When Be3Cd3SeTe5 [No. 156] is calculated with LDA (remark: doubtful: it includes the strain energy of another functional's geometry), the formation energy is -0.33 eV/atom.
We ran HSE06 on KBe2F5 [C2] (-1% uniaxial strain along [001]) and found that its computed lowest direct band-gap energy E_dir is 9.507 eV, its strain-induced change in total energy is 0.262 meV/atom and its axial stress under uniaxial loading (tensile positive) is -0.230 GPa.
We ran WC on K2LiSb [No. 63] and found that its formation energy is -0.54 eV/atom.
When Sr3MoO6 [C2/m] (-0.75% uniaxial strain along [010]) is calculated with PET-MAD-S 1.6 (machine-learned potential), the strain-induced change in total energy is 0.301 meV/atom and the axial stress under uniaxial loading (tensile positive) is -0.886 GPa.
We ran PBEsol on In5AlP5Sb [No. 25] (-2% uniaxial strain along [100]) and found that its strain-induced change in total energy is 2.883 meV/atom and its axial stress under uniaxial loading (tensile positive) is -1.784 GPa.
We ran PBEsol on Gd2Ni2In [P4/mbm] and found that its density of states within about 0.2 eV of the Fermi energy is 0.739 states/eV per atom, its spin polarization around the Fermi energy is -4.01 % and its maximum local spin moment is 6.973 μB.
We ran HSE06 on PbAl2SnO6 [No. 38] and found that its photon energy at which the absorption coefficient reaches 10 μm⁻¹ is 3.893 eV, its R(589 nm) is 13.32 %, its refractive index at 589 nm is 2.150, its optical constant k at λ = 589 nm is 0.000, its refractive index at 193 nm is 2.373 and its optical constant k at λ = 193 nm is 0.832.
We ran PBEsol on fergusonite LuNbO4 [C2/c] and found that its computed bandgap energy is 3.55 eV.
When WNb3S7Te [Pm] (at 4.5 GPa) is calculated with r2SCAN+rVV10, the longest center-to-vertex distance in the S coordination polyhedron is 2.478 Å and the relative volume change is -7.535 %.
When CoNiRhSe4 [No. 8] is calculated with BEEF-vdW (remark: doubtful: it includes the strain energy of another functional's geometry), the formation energy is -0.25 eV/atom.
When C4H10F4PbS2 [No. 14] is calculated with r2SCAN+D3(BJ) (remark: doubtful: the result may have an error that comes from the set-up or the analysis), the me* is 6.11 m₀.
We ran PBEsol on ZrNbGa [I4/mmm] and found that its formation energy is -0.47 eV/atom.
We ran PBEsol on FeCoIn [No. 107] and found that its magnetization M is 1.31 μB/atom.
We ran TM on Ti3AlC2 [No. 194] (-3% biaxial strain in the (11-20) plane) and found that its volume per atom is 12.0 Å³ per atom.
When Ru6AgCu [C2/m] (on the lattice of Co6AgCu) is calculated with PBEsol, the mean nearest-neighbour distance is 2.480 Å and the average nearest-neighbor distance at the 12-coordinate Ru site is 2.522 Å.
We ran PBEsol+DMFT on AgTiSnS4 [No. 74] (-2% uniaxial strain along [001]) and found that its computed bandgap energy is 0.00 eV.
We ran r2SCAN0 on InGaAl6Sb8 [Cm] and found that its computed bandgap energy is 2.05 eV.
When Ba2NiO3F [P4/nmm] is calculated with PBEsol, the formation energy is -2.32 eV/atom.
We ran HSE06+D3 on Al3GaS4F4 [No. 156] and found that its computed lowest direct band-gap energy E_dir is 5.101 eV, its harmonic mean of the directional hole effective masses is 2.036 m₀, its arithmetic mean of the Voigt and Reuss shear moduli is 17.24 GPa, its E_VRH is 42.92 GPa, its C11 is 105.3 GPa and its C12 is 36.17 GPa.
When Ca6SnSiNF [No. 216] is calculated with HSE06, the formation energy is -1.21 eV/atom.
Measurements on unstrained Al2Se3 (wurtzite, P63mc) find a band gap of 3.1 eV (298 K). When Al2Se3 [No. 33] (-0.8% uniaxial strain along [100]) is calculated with TPSSh, the computed lowest direct band-gap energy E_dir is 1.903 eV.
We ran r2SCAN on CaPdSn2 [No. 63] (at 6 GPa) and found that its density of states within about 0.2 eV of the Fermi energy is 0.299 states/eV per atom.
We ran SevenNet-0 (machine-learned potential) on YRh3B2 [P6/mmm] and found that its C44 is 77.74 GPa, its VRH Poisson's ratio is 0.350, its longitudinal sound speed in the polycrystalline material is 5.855 km s⁻¹, its polycrystalline transverse sound velocity is 2.812 km s⁻¹ and its Debye temperature from elastic wave velocities is 396.2 K.
We ran r2SCAN+D3(BJ) on Ge2H6O2S [No. 63] (-2.25% uniaxial strain along [010]) and found that its volume per atom is 13.8 Å³ per atom.